Calculated properties

orthorhombic BeZrN2 (Pnma) was studied in QSGW with the vertex, where its vertex-corrected QSGW band gap equals 3.59 eV and its E_g^dir (QSGW + vertex) equals 3.59 eV.

Within QSGW with the vertex, tetragonal Li3BAs2Se8 (P-4) is found to have a vertex-corrected QSGW band gap of 2.35 eV and an E_g^dir (QSGW + vertex) of 2.38 eV.

cubic Ba2Sn (Fm-3m) was studied in QSGW with the vertex, where its vertex-corrected QSGW band gap equals 0.67 eV and its E_g^dir (QSGW + vertex) equals 0.67 eV.

Within QSGW with the vertex, rhombohedral ZrSnCl6 (R-3) is found to have a vertex-corrected QSGW band gap of 4.35 eV and an E_g^dir (QSGW + vertex) of 4.47 eV.